r2SCAN+rVV10 gives P42/nmc-phase ZrO<sub>2</sub> whose cation sites are 12.5% Al and whose O sites are 3.12% vacant, the vacancies compensating the dopant (epitaxially strained to the (001) plane of the polar phase at 0% biaxial strain, in its own lowest-energy orientation, single Zr<sub>28</sub>Al<sub>4</sub>O<sub>62</sub> SQS) (remark: the tetragonal cell is distorted, and is tetragonal only on average) an effective coordination number of Al of 4.2, a mean bond length of Al of 1.821 Å, an effective coordination number of Zr of 6.5, a mean bond length of Zr of 2.144 Å, an effective coordination number of O of 3.0 and a mean bond length of O of 2.088 Å.